| Formula | Space group | System | Method | Remark | Result |
|---|---|---|---|---|---|
| Al/Ru-terminated RuAl(110) surface with adsorbed Ru(CH3C(O)CHC(CH2)O) | - | - | rev-vdW-DF2 | - | intramolecular Ru–O bond length of the adsorbed species 1.97 Å; longest C–O bond in the adsorbed species 1.36 Å |
| interstitial H in amorphous In-Sc oxide (In:Sc = 5:1) | - | mean over sites | HISS + transition-state theory with r2SCAN prefactors | a learned potential made the glass; not checked against measurements; only 4 of 12 sites gave a value; in r2SCAN it would probably ionise first at most sites | base-10 logarithm of the transition-state-theory rate (per second) for metal-bound H to hydroxyl conversion over the lowest barrier, q = -1, 100 °C -1.4; base-10 logarithm of the transition-state-theory rate (per second) for metal-bound H to hydroxyl conversion over the lowest barrier, q = -1, 250 °C 2.8; base-10 logarithm of the transition-state-theory rate (per second) for metal-bound H to hydroxyl conversion over the lowest barrier, q = -1, 400 °C 5.1 |
| a free-standing (10-10) film of 4 cation layers cut from hexagonal (P-3m1) La2O3 | - | indexed on a 3.9 × 3.9 × 6.1 Å cell, 2×1 cell, with 2 HF taken up on each face per 48 Å² cell | HSE06 on r2SCAN+rVV10 geometries | not checked against measurements; the bare film is only metastable | ΔE per adsorbed HF with respect to the clean film (negative when adsorption is favored) -2.872 eV |
| hafnium dioxide | Pca2_1 | defect pair of C on the O site and Si on the Hf site (C_O–Si_Hf), charge +2, at a 4-fold site of O, C1 symmetry, local vibrational mode: the 3rd highest of 3, shared by the defect's C and Si | RPBE at r2SCAN's lattice | its lab check passed, but had no case like this; the structure may be metastable in r2SCAN | ω_harm (96-site cell, 1 k-point) 834 cm⁻¹ |
| the reaction ZnCl2* → ZnCl* + Cl* on Ru(0001) precovered with 15.7 Zn per nm² | - | 1.02 nm² cell | rev-vdW-DF2 | this method puts whole depositions too far uphill | reaction energy with each species adsorbed separately -0.14 eV |
| arsenic on the gallium site near the interface of Al2O3 on cation-terminated In0.5Ga0.5As(001) | - | distance into In0.5Ga0.5As from interface 1 of 6.5 Å, interface 1 being the upper (001) face of In0.5Ga0.5As with cation termination, against Al2O3, neighbours 4 As | HISS | one site in one model; shallow levels aren't counted | equilibrium charge state with EF = E_VBM of In0.5Ga0.5As 1 e; charge state with the lowest formation energy for EF at the CBM of In0.5Ga0.5As 0.00 e |
| the aqueous reaction SiF3(SbH2) + H2O2 → SiF3(OSbH2) + H2O | - | undissociated molecules at 1 mol/L in pure water, no explicit solvent | ωB97M-V/C-PCM//B3LYP-D4 | checked against only a few measurements | ΔG of reaction (25 °C) -426.8 kJ/mol |
| reaction Ni(tmeda)Cl2* + Al* → Ni(tmeda)Cl* + AlCl* on Al/Ni-terminated NiAl(110) precovered with 12.2 Al per nm² | - | 1.64 nm² cell, tmeda: tetramethylethylenediamine | RPBE//rev-vdW-DF2 | an adsorbed state may be short-lived; it may split as it lands; the surface itself rearranges | activation barrier with respect to the separately adsorbed reactants 0.45 eV |
| ZrO2:(Ge,Sn) in the polar Pca2₁ phase, on 3.12% and 3.12% of cation sites respectively | - | unstressed, one Zr30GeSnO64 SQS, uniform polarization inversion, polar → tetragonal → reversed polar | DFT-LDA | not checked against measurements | energy barrier for polarization reversal 26.0 meV per formula unit; energy difference between the reversed and initial states at fixed dopant positions 3.5 meV per formula unit; spontaneous polarization Ps (half the switched charge along c) 51.6 μC cm⁻² |
| NH2/NH-terminated β-Si3N4(0001) (6.0 NH2 nm⁻², 6.0 NH nm⁻²) | - | band of the Si-N stretch of NH2 bonded to Si (2 modes per cell) at the reacting site before the step N-H* + SiMe3Cl → N-SiMe3* + HCl, computational cell 1.5 nm² in area | DFT (PBEsol) | - | average interatomic distance in the bonds that stretch 1.732 Å |
| Ta(110) with 0.8 Br/nm² on the terrace | - | etch step *TaBr3 + *Br → TaBr4(g) (the Ta is an adatom, and takes Br from the terrace), periodic surface cell, 1.23 nm² in area | r2SCAN+rVV10 | the open-shell product is less sure | zero-point correction to the reaction energy to the separated products -0.02 eV |
| 4H-carborundum | P6_3mc | defect pair of B on the C site and B on the C site (B_C–B_C), 4H polytype, 0 charge state, C site with 4 Si neighbors at 1.89 Å | r2SCAN meta-GGA | such values missed their lab check | initial-state chemical shift of the C 1s binding energy with respect to the defect-free host, averaged over 2 atoms located 2.7 Å from the center of the defect -0.21 eV; initial-state chemical shift of the C 1s binding energy with respect to the defect-free host, averaged over 2 atoms located 3.5 Å from the center of the defect -0.10 eV; ΔEB(C 1s) w.r.t. perfect bulk (initial-state approx., 1 atom, 4.0 Å from defect center) -0.05 eV; initial-state chemical shift of the C 1s binding energy with respect to the defect-free host, averaged over 2 atoms located 4.1 Å from the center of the defect -0.08 eV; initial-state chemical shift of the C 1s binding energy with respect to the defect-free host, averaged over 2 atoms located 4.6 Å from the center of the defect 0.29 eV |
| decomposition of CH2N* to HCN* and H* on the Sc/Si-terminated (010) surface of ScSi indexed with c < a < b | - | - | rev-vdW-DF2 | not checked against measurements | reaction energy with each species adsorbed separately 0.19 eV |
| iridium monosilicide | Pnma | Re_i diffusion, lattice parameters b < a < c | RPBE on r2SCAN geometries | not checked against measurements | diffusion barrier along [010] 2.13 eV; migration energy for three-dimensional diffusion 2.37 eV; solution energy at the highest saddle point, relative to bulk Re 4.84 eV |
| gas-phase formation of TaH3Br2 and BH2Br from TaH2Br3 and BH3 via ligand exchange | - | - | collision-limit rate theory on ωB97M-V//ωB97X-D3(BJ) | not checked against measurements; no saddle was found, and the real rate may be far lower; the pair may be trapped as a complex | base-10 logarithm of an upper bound on the probability of reaction per collision (100 °C, high-pressure limit) -7.1; base-10 logarithm of an upper bound on the probability of reaction per collision (200 °C, high-pressure limit) -5.3; base-10 logarithm of an upper bound on the probability of reaction per collision (300 °C, high-pressure limit) -4.1; base-10 logarithm of an upper bound on the probability of reaction per collision (400 °C, high-pressure limit) -3.3 |
| gallium(III) arsenide | F-43m | Fe substituting for Ga at the Ga-core 60° perfect dislocation, Burgers vector 1/2⟨110⟩, line along ⟨110⟩, glide plane (111), core structure: glide set, with a 5/7 ring and a single period, one defect per 16.0 Å of line | HSE06 on r2SCAN geometries | the same calculation in r2SCAN missed its lab check in Si; includes the potential of a charged line, which depends on the cell | binding energy to the dislocation (positive = attractive) at a Fermi level 0.17 eV above the VBM 0.53 eV; binding energy to the dislocation (positive = attractive) at a Fermi level 1.08 eV above the VBM 0.53 eV |